Computed values

monoclinic CoNiCu4 (space group #8), (010)-oriented surface, slab thickness = 3.7 Å
functional: r²SCAN
surface energy σ: 1.95 J m-2

tetragonal PoGa2Se4 (space group #87), (100)-oriented surface, slab thickness = 11.3 Å
functional: PET-MAD-S 1.6 (machine-learned potential)
surface energy σ: 0.30 J m-2

monoclinic PtNi2 (space group #12), (010)-oriented surface, slab thickness = 5.5 Å
functional: MEAM (force field)
surface energy σ: 2.01 J m-2

orthorhombic Zr4N (space group #64), (110)-oriented surface, slab thickness = 5.6 Å
functional: HSE06
remark: doubtful: it includes the strain energy of another functional's geometry
surface energy σ: 2.33 J m-2

cubic Y2FeGa6 (space group #225), (111)-oriented surface, slab thickness = 19.8 Å
functional: r²SCAN
remark: doubtful
surface energy σ: 1.07 J m-2

rhombohedral NiCu (space group #166), (10-11)-oriented surface, slab thickness = 8.5 Å
functional: PET-OMat-S (machine-learned potential)
surface energy σ: 1.91 J m-2

tetragonal YRhAu2 (space group #119), (100)-oriented surface, slab thickness = 6.2 Å
functional: LDA
remark: doubtful: it includes the strain energy of another functional's geometry
surface energy σ: 1.90 J m-2

hexagonal Fr3As (space group #194), (0001)-oriented surface, slab thickness = 11.3 Å
functional: PBEsol
surface energy σ: 0.14 J m-2

tetragonal HfAuAg (space group #129), (100)-oriented surface, slab thickness = 10.3 Å
functional: r²SCAN
surface energy σ: 1.67 J m-2

tetragonal TlGaSe2 (space group #140), (100)-oriented surface, slab thickness = 15.9 Å
functional: SevenNet-0 (machine-learned potential)
surface energy σ: 0.09 J m-2

orthorhombic NiSn2 (space group #62), (010)-oriented surface, slab thickness = 6.0 Å
functional: PBEsol
surface energy σ: 0.84 J m-2

cubic TaPtAl (space group #216), (110)-oriented surface, slab thickness = 14.9 Å
functional: rMS-RPBEl
remark: doubtful: it includes the strain energy of another functional's geometry
surface energy σ: 2.50 J m-2

rhombohedral MgCd2Zn2Se5 (space group #160), (11-20)-oriented surface, slab thickness = 4.1 Å
functional: PBEsol
surface energy σ: 0.31 J m-2

cubic CaInF6 (space group #225), (001)-oriented surface, slab thickness = 12.9 Å
functional: HSE06
remark: doubtful: it includes the strain energy of another functional's geometry
surface energy σ: 0.26 J m-2

tetragonal BaPdP (space group #109), (100)-oriented surface, slab thickness = 8.7 Å
functional: HSE12
remark: doubtful: it includes the strain energy of another functional's geometry
surface energy σ: 0.74 J m-2

trigonal NiCu2 (space group #164), (10-11)-oriented surface, slab thickness = 10.2 Å
functional: MACE-MPA-0 (machine-learned potential)
surface energy σ: 1.55 J m-2

Sr2CN2F2 (space group P-3m1), (11-20) surface, 4.0 Å film
functional: SevenNet-l3i5+D3(BJ) (machine-learned potential)
surface energy σ: 0.61 J m-2

rhombohedral RbNaHg2Br6 (space group #148), (11-20)-oriented surface, slab thickness = 7.1 Å
functional: r²SCAN
remark: doubtful: it includes the strain energy of another functional's geometry
surface energy σ: 0.08 J m-2

CsMgBi (space group P4/nmm), (100) surface, 10.0 Å film
functional: PBEsol
surface energy σ: 0.36 J m-2

α-ZrSi (space group Pnma), (110) surface, 5.0 Å film
functional: r²SCAN
surface energy σ: 1.89 J m-2

monoclinic Hf2Se3 (space group #11), (010)-oriented surface, slab thickness = 7.3 Å
functional: HISS
remark: doubtful: it includes the strain energy of another functional's geometry
surface energy σ: 0.79 J m-2

hexagonal HfRuGa (space group #189), (10-10)-oriented surface, slab thickness = 6.1 Å
functional: PBEsol
surface energy σ: 2.57 J m-2

hexagonal Mg2PdAl (space group #194), (0001)-oriented surface, slab thickness = 8.6 Å
functional: r2SCAN+D3(BJ)-ATM
remark: doubtful: it includes the strain energy of another functional's geometry
surface energy σ: 0.98 J m-2

tetragonal Ti2WAl (space group #123), (110)-oriented surface, slab thickness = 6.8 Å
functional: rMS-RPBEl
remark: doubtful: it includes the strain energy of another functional's geometry
surface energy σ: 2.35 J m-2

tetragonal Y5Pd4Ga (space group #123), (110)-oriented surface, slab thickness = 4.9 Å
functional: HSE06
remark: doubtful: it includes the strain energy of another functional's geometry
surface energy σ: 1.04 J m-2

orthorhombic TiMo (space group #59), (010)-oriented surface, slab thickness = 7.9 Å
functional: WC
remark: doubtful: it includes the strain energy of another functional's geometry
surface energy σ: 2.84 J m-2

trigonal LaAg3Sb2 (space group #164), (10-10)-oriented surface, slab thickness = 4.0 Å
functional: r²SCAN
surface energy σ: 0.90 J m-2

hexagonal Mn (space group #194), (0001)-oriented surface, slab thickness = 9.9 Å
functional: r²SCAN
surface energy σ: 2.92 J m-2

Heusler GdAu2In, (110)-oriented surface, slab thickness = 4.9 Å
functional: PBEsol+SOC
surface energy σ: 1.03 J m-2

tetragonal Ta3Ge2 (space group #127), (100)-oriented surface, slab thickness = 10.2 Å
functional: PET-MAD-S 1.6 (machine-learned potential)
surface energy σ: 2.32 J m-2

monoclinic Ca3Cu2Al7 (space group #12), (100)-oriented surface, slab thickness = 13.5 Å
functional: PBEsol
surface energy σ: 1.13 J m-2

cubic SrLaCoH6 (space group #216), (110)-oriented surface, slab thickness = 7.7 Å
functional: PBEsol+SOC
surface energy σ: 0.86 J m-2